Calculated properties

## triclinic Ca$_{3}$RhZn$_{3}$ (space group P-1), point defect $\mathrm{V_{Ca}}^{0}$ (7-fold site), 28-atom host supercell, chemical potentials taken from the elemental phases
PBEsol results
E$_{f}$: 1.3 eV

## hexagonal BaAuCu (space group P-6m2), point defect $\mathrm{V_{Au}}^{0}$, 24-atom host supercell, chemical potentials taken from the elemental phases
r2SCAN+SOC results
E$_{f}$: 1.7 eV